the TaNb2Ir(001) surface [P42/mmc] (top layer a half layer of Ta, then Nb2Ir) was studied in DFT-r2SCAN, where its surface energy per unit area equals 2.9 J/m². Within r2SCAN+rVV10, the Na2Te(110) surface [Fm-3m] (top layer Na2Te, then Na2Te) is found to have a theoretical surface electronic gap of 2.64 eV. Within r2SCAN with HSE06 band edges, a carbon-on-nitrogen substitution in Na2Li(NH2)3 [P42/m] (8k site at (0.2, 0.72, 0.34)) is found to have a (1+/0) charge transition level above the VBM of 1.50 eV, a (1+/0) charge transition level below the CBM of 2.49 eV, a (0/1-) charge transition level above the VBM of 2.93 eV and a (0/1-) charge transition level below the CBM of 1.06 eV. Within DFT-HSE06, the C9H8MnO6(001) surface [P21] (top layer 2 H (out of C2H3), then 2 C (out of C2H), CH, C, H (out of C2H), C2H (out of C2H3) and CHO, from the bulk band edges) is found to have a VBM depth below vacuum of 5.3 eV. Hydrogen in an interstitial position in Sr3SbBO3 [P63/mmc] (in the growth environment that most promotes this defect) was studied in r2SCAN with HSE06 band edges, where its defect formation energy with E_F halfway between the VBM and CBM equals 1.62 eV. the Au2Sb3Xe2F19(01-1) surface [P-1] (top layer a half layer of F, then F, a half layer of F and Sb, from the bulk band edges) was studied in r2SCAN+rVV10, where its CBM depth below vacuum equals 7.7 eV. the YbFe2Ge2(101) surface [I4/mmm] (top layer a half layer of Yb, then Fe) was studied in DFT-r2SCAN, where its m_loc of the uppermost Fe sites equals 2.62 Bohr magnetons. Within DFT-r2SCAN, the chalcopyrite CuGaS2(110) surface [I-42d] (top layer CuGaS2, then CuGaS2) is found to have a directionally averaged tensile surface stress of 0.4 N/m. An oxygen vacancy defect in Ba2Mg(BO3)2 [R-3m] was studied in r2SCAN with HSE06 band edges, where its (1-/2-) charge transition level above the VBM equals 5.41 eV and its (1-/2-) charge transition level below the CBM equals 1.20 eV. A strontium-on-silver substitution in AgCuCdSiSe4 [I-4] was studied in DD-RSH-CAM, where its (1+/0) charge transition level above the VBM equals 1.84 eV and its (1+/0) charge transition level below the CBM equals 0.01 eV. A nitrogen-on-oxygen substitution in Ba2ScSbO6 [Fm-3m] was studied in r2SCAN with HSE06 band edges, where its number of singly occupied orbitals in the +1 charge state equals 2, its number of singly occupied orbitals in the 0 charge state equals 1 and its number of singly occupied orbitals in the -1 charge state equals 0.00. Within r2SCAN with HSE06 band edges, tantalum in an interstitial position in diamond-cubic Ge is found to have a ZPL energy for hole capture by the 0 charge state of 0.55 eV, a Franck–Condon shift for hole capture at charge 0 of 0.21 eV, an average vibrational quantum for hole capture by a center of charge 0 of 20 meV, a lower limit of the Huang-Rhys parameter for hole capture at q = 0 of 10.6, a crossing-point barrier for nonradiative multiphonon hole capture by the center in charge state 0 of 0.14 eV and an emission maximum assuming radiative hole capture by a center of charge 0 of 0.35 eV. Within DFT-r2SCAN, the Zr8Pd3Zn(101) surface [P4/mmm] (top layer Zr, then Pd, Zr, Zr and Zn) is found to have a work function of 3.6 eV. V on Sc's site in zircon-type ScVO4 [I41/amd] was studied in DD-RSH-CAM (remark: further charges may be stable), where its (2+/1+) charge transition level above the VBM equals 1.04 eV, its (2+/1+) charge transition level below the CBM equals 4.60 eV, its (1+/0) charge transition level above the VBM equals 1.90 eV and its (1+/0) charge transition level below the CBM equals 3.74 eV. the orthorhombic perovskite SrZrO3(001) surface [Pnma] (top layer 2 O, then O, from the bulk band edges) was studied in DFT-r2SCAN, where its VBM depth below vacuum equals 6.3 eV. As on Ga's site next to Ga on As's site in zinc-blende GaAs [F-43m] was studied in DFT-HSE06, where its binding energy of the complex for E_F at the VBM (positive if bound) equals 1.28 eV, its binding energy of the complex for E_F at midgap (positive if bound) equals 2.26 eV, its binding energy of the complex for E_F at the CBM (positive if bound) equals 1.62 eV and its binding energy of the complex for neutral defects (positive if bound) equals 2.68 eV. the Ba3Si4(100) surface [P42/mnm] (top layer a half layer of Ba, then Si) was studied in DFT-r2SCAN (remark: The ionisation energy lies outside the usual range, so it may be wrong), where its surface energy per unit area equals 0.8 J/m². S vacancy in Ag2CdZn3Ga2S8 [P1] (site 1a at 0.39 0.01 0.01) was studied in r2SCAN with HSE06 band edges (remark: further charges may be stable), where its number of singly occupied orbitals in the +2 charge state equals 0.00, its number of singly occupied orbitals in the 0 charge state equals 0.00 and its number of singly occupied orbitals in the -1 charge state equals 1. Within DFT-r2SCAN, the Y4Co2InGe4(100) surface [C2/m] (top layer a half layer of In, then Ge) is found to have a m_loc of the uppermost Co sites of 1.47 Bohr magnetons. Within DFT-r2SCAN, the (100) surface of Zr8N7 [C2/m] (ending in 3 N over 4 Zr and, on the other side, ending in 4 Zr over 4 N) is found to have a mean surface excess energy per unit area of 2.67 J/m² and a mean tensile surface stress averaged over in-plane directions of -0.6 N/m. A neutral phosphorus vacancy defect in BaCu8P4 [I4/m] (P-rich) was studied in DFT-r2SCAN, where its formation energy before geometry optimization equals 2.19 eV and its ΔM_tot equals 0.0 Bohr magnetons. N on O's site in Zn2OS [I-42d] was studied in r2SCAN with HSE06 band edges, where its (0/1-) charge transition level above the VBM equals 1.02 eV and its (0/1-) charge transition level below the CBM equals 1.54 eV. Within DFT-r2SCAN, a neutral yttrium vacancy defect in Y2Ni3Si5 [Ibam] (Y-rich) is found to have a defect formation enthalpy ΔH_f of 4.0 eV. Within r2SCAN+rVV10, the (001) surface of Ba2ZnSbP [P21/m] (ending in Ba over Sb) is found to have a surface energy per unit area of 0.6 J/m². Within DFT-HSE06, an indium-on-hafnium substitution neighboring a magnesium-on-hafnium substitution in monoclinic HfO2 (remark: the host may rearrange around In_Hf–Mg_Hf(+1); the host may rearrange around Mg_Hf(+1)) is found to have a binding energy of the complex for (In_Hf-Mg_Hf)[1+] from In_Hf[0] + Mg_Hf[1+] (positive if bound) of 0.78 eV. Within r2SCAN with HSE06 band edges, Cu on La's site in La3CuO2S3 [Pnma] (site 4c at 0.37 0.25 0.1, in the growth that favours it most) (remark: further charges may be stable) is found to have a formation energy E_f of the defect with charge -1 for a Fermi level at the top of the valence band of 2.23 eV and a formation energy E_f of the defect with charge -2 for a Fermi level at the top of the valence band of 2.46 eV. Within DFT-HSE06, the BaRu2O6(0001) surface [P-31m] (top layer a half layer of Ba, then 3 O, from the bulk band edges) is found to have a CBM depth below vacuum of 1.8 eV. Within DFT-r2SCAN, an yttrium-on-aluminum substitution neighboring a nitrogen vacancy defect in wurtzite AlN is found to have a (3+/2+) charge transition level above the VBM of 0.23 eV, a (2+/1+) charge transition level above the VBM of 0.75 eV, a (1+/0) charge transition level above the VBM of 3.15 eV, a (0/1-) charge transition level above the VBM of 3.75 eV and a (1-/2-) charge transition level above the VBM of 4.63 eV. Within r2SCAN+rVV10 with HSE06 band edges, F on Se's site in TeSe2 [R-3m] is found to have a (1+/0) charge transition level above the VBM of 0.41 eV and a (1+/0) charge transition level below the CBM of 0.00 eV. Sn on Sr's site in tetragonal SrSnO3 [I4/mcm] was studied in DFT-HSE06 (remark: further charges may be stable), where its (2+/0) charge transition level above the VBM equals 2.17 eV and its (2+/0) charge transition level below the CBM equals 1.31 eV. Within DFT-r2SCAN, the Sr4HfO6(02-21) surface [R-3c] (top layer O, then Sr2O (out of Sr2O2) and O, from the bulk band edges) is found to have a CBM depth below vacuum of 0.3 eV. Within DFT-r2SCAN, the (100) surface of SrCaPd2Sn4 [Amm2] (ending in Sn over SrPd) is found to have a work function of 4.1 eV.